DFT results

formula & space group & functional & formation energy [eV/atom] \\
\hline
LiIrPd3Zn3 & Cmme & r2SCAN meta-GGA & -0.49 \\
LiZn2GaO4 & Pmn21 & r2SCAN meta-GGA & -1.93 \\
LiPa$_{2}$TaO$_{8}$ & C222$_{1}$ & r2SCAN meta-GGA & -3.42 \\
SrLaAlTiO6 & P4mm & r2SCAN meta-GGA & -3.54 \\
Ba$_{2}$LuHO$_{3}$ & P4/nmm & r2SCAN+rVV10 & -2.81 \\
Lu$_{2}$PtGe$_{6}$ & Cmce & r2SCAN meta-GGA & -0.57 \\
Zn$_{3}$Ga$_{6}$AlGe$_{3}$N$_{13}$ & P6$_{3}$ & r2SCAN meta-GGA & -0.54 \\
CsAg2PSe3S & Ama2 & r2SCAN meta-GGA & -0.48 \\
Ag$_{12}$Ti$_{5}$SnS$_{18}$ & C222$_{1}$ & r2SCAN+rVV10 & -0.72 \\
orthorhombic RbSrCl3 & Pnma & r2SCAN meta-GGA & -2.60 \\
Y$_{8}$Ga$_{15}$Sb & P3m1 & r2SCAN meta-GGA & -0.75 \\
Sr$_{2}$Cu$_{3}$TaO$_{6}$ & P6$_{3}$/mcm & r2SCAN meta-GGA & -2.19 \\
Y$_{4}$GaTe$_{3}$ & Cmcm & r2SCAN meta-GGA & -1.36 \\
LiCo$_{4}$AlO$_{8}$ & F$\bar{4}$3m & HSE06 hybrid DFT & -1.78 \\
NaTa$_{12}$Nb$_{4}$W$_{5}$TeSe & P4mm & r2SCAN meta-GGA & -0.17 \\
LaBeB$_{5}$ & P4mm & r2SCAN+rVV10 & -0.43 \\
CsZnI$_{3}$ & Cmc2$_{1}$ & r2SCAN+rVV10 & -1.15 \\
Co$_{2}$SiN$_{3}$ & Cmc2$_{1}$ & r2SCAN meta-GGA & -0.35 \\
CaNi & Cmcm & r2SCAN meta-GGA & -0.07 \\
LiScRh4Ga2 & R-3m & r2SCAN meta-GGA & -0.81 \\
Co$_{8}$Se$_{3}$S$_{13}$ & Pm & r2SCAN meta-GGA & -0.42 \\
Ba$_{2}$LaCeTi$_{2}$N$_{6}$ & P2$_{1}$ & r2SCAN meta-GGA & -1.58 \\
Zr9Sn2C6Sb2 & P2/m & r2SCAN meta-GGA & -0.87 \\
FePt$_{2}$Zn & I4/mmm & r2SCAN meta-GGA & -0.49 \\